Calculated properties

TaTiN2 (space group I41/amd), Ge diffusion via vacancies, ordered-alloy cell, substitutional defect at N as a complex with a N monovacancy
functional: r2SCAN
remark: not checked against measurements
vacancy–solute binding energy, positive for attraction: 0.29 eV

dititanium nitride (space group P42/mnm), B trapped at a vacancy of Ti, B coordinated by 1 N, vacancy formation energy included, B from B2H6 releasing H2, removed Ti referenced to elemental Ti
functional: PBEsol on rescaled r²SCAN geometries
remark: not checked against measurements
solution energy without ZPE correction: 4.26 eV
solution energy including r2SCAN zero-point energy: 3.92 eV

wurtzite GaN (space group P63mc), Cd on Ga's site next to interstitial F, charge -1, spin 1/2, about C1 symmetry, nucleus: F with 3 Ga at 1.99 to 2.17 Å, 1 N at 2.24 Å and 1 Cd at 2.37 Å, part of the defect, 2.24 Å from the atom with the most spin
functional: r²SCAN on HSE06 geometries
remark: in a test radical the isotropic part was over 25% off the all-electron value
a_iso(¹⁹F): 95.0 MHz
anisotropic ¹⁹F hyperfine constant b (A∥ = a + 2b): 98.5 MHz

non-crystalline Ga-Zn oxide of metal composition Ga:Zn = 5:1, metal with a share of the trapped electrons at interstitial H (charge -1; with two electrons trapped on metals)
functional: LAK ΔSCF on r²SCAN geometries
remark: not checked against measurements; a learned potential made the glass; without the cell's charged background, about 0.2 eV higher per unit of positive charge; some sites may ionize in a larger cell; most sites include a lasting rearrangement of the glass
average Zn 2p binding energy shift for 9 sites occupied by Zn, with respect to the Zn average in the defect-free film: -0.13 eV
Zn 2p CLS (min. of 9 Zn sites, site BE minus average Zn BE in the defect-free film): -0.74 eV
ΔBE(Zn 2p) relative to the Zn mean in the defect-free film (max of 9 Zn sites): 0.77 eV

HZO (space group Pc), point defect Pt_Hf, polar orthorhombic phase, Hf and Zr in alternate (001) planes, charge +1, spin 1/2, about C1 symmetry, nucleus: Hf with 7 O at 2.01 to 2.43 Å, 2.43 Å from the atom with the most spin
functional: r²SCAN on HSE06 geometries
Voronoi atomic spin population ρ: -0.004 electrons

decomposition of MoOCl4* to MoCl4* + O* over silicon-terminated tetragonal MoSi2(112) with preadsorbed iodine (5.6 atoms/nm²), slab cell with a surface area of 1.24 nm²
functional: r²SCAN+rVV10//rev-vdW-DF2
remark: the same calculation in rev-vdW-DF2 missed its lab check on clean surfaces' barriers; the barrier may be too high, as the path starts above the reactants' lowest state; the surface itself rearranges; the layer rearranges into a higher form than its reference, and a lower one may exist; the search may have missed a lower arrangement of the layer; any barrier to entering the layer is left out
apparent activation energy relative to the gas-phase reactant: -0.11 eV

Si(111), with one H on each top Si atom, after 7.8 exchanges per nm² of H for F, one impact of a neutral 50 eV Ar atom, incident along the normal, on a line that passes 1.72 Å from F 1.6 Å above the top and 1.72 Å from Si at the top, slab at 0 K, depths below the host's highest atom, negative above it
functional: r²SCAN molecular dynamics
remark: one trajectory, not a mean
PE gain (t = 27.7 fs): 23.44 eV
PE gain (t = 28.7 fs): 24.59 eV
PE gain (t = 115.2 fs): 34.70 eV
PE gain (t = 212.3 fs): 28.68 eV
PE gain (t = 338.3 fs): 25.89 eV
PE gain (t = 506.3 fs): 23.28 eV

H2 adsorbed on Al-terminated RuAl(100) precovered with 20.5 H per nm², 1.07 nm² cell
functional: RPBE//rev-vdW-DF2
remark: the same calculation in rev-vdW-DF2 missed its lab check on clean surfaces
adsorption energy E_ads (negative = bound): -0.15 eV
ΔE_ads relative to the clean surface (positive = weaker adsorption): -0.15 eV